Computed values

DFT (r2SCAN) gives rhombohedral B2NaO6RaSc (space group R-3) an average volume per atom of 13 Å3/atom.
r2SCAN+rVV10 predicts that monoclinic PtSbTe4 (space group P2/m) has an average volume per atom of 28 Å3/atom.
DFT (r2SCAN) gives K2RhS2 (space group Immm) an average volume per atom of 24 Å3/atom.
DFT (r2SCAN) predicts that tetragonal AgCaYZn (space group P4mm) has an average volume per atom of 24 Å3/atom.